Calculated properties

* yttrium scandium gallium nitride (YScGaN3) in #156: GGA-PBEsol ΔH_f -1.30 eV per atom
* Ta-Rh-Al compound TaRhAl2 in #123: PET-OMat-S (machine-learned potential) ΔH_f -0.47 eV per atom
* D022-TiGa3: GGA-PBEsol ΔH_f -0.44 eV per atom
* Ca6As2PI3 in #12: GGA-PBEsol ΔH_f -1.50 eV per atom
* YNiBC in #129: GGA-PBEsol ΔH_f -0.57 eV per atom
* CaAuP in F-43m: PET-OMAD-S (machine-learned potential) ΔH_f -0.62 eV per atom
* Ca-Bi compound Ca2Bi in #139: PET-OMAD-S (machine-learned potential) ΔH_f -0.81 eV per atom
* TiNbMoRu in F-43m: GGA-PBE ΔH_f -0.35 eV per atom
* GaAl2P2As in #119: GGA-PBEsol ΔH_f -0.46 eV per atom
* potassium indium selenide (KInSe2) in #140: DFT-LDA ΔH_f -0.91 eV per atom
* Ir2Sb in Fm-3m: GGA-PBEsol ΔH_f 0.22 eV per atom
* hafnium tungsten carbide (HfWC) in #156: GGA-PBEsol ΔH_f -0.45 eV per atom